Computed values

Calculations on potassium nickel ruthenium arsenide (KNiRu2As3) (Immm) with r2SCAN+rVV10 yield a formation energy of -0.41 eV/atom.
Calculations on Ca26MgO27 (Fm-3m) with hybrid DFT (HSE06) yield a calculated band gap E_g of 5.36 eV.
With r2SCAN+rVV10, we obtain for YPd3Se4 (Pm-3n) a volume per atom of 21.1 Å3/atom.
With r2SCAN+rVV10, we obtain for Pb3O2I2 (C2/m) a calculated density of 7.72 g/cm³, a decomposition energy (negative if stable) of 58 meV/atom and a cohesion energy of 3.61 eV/atom.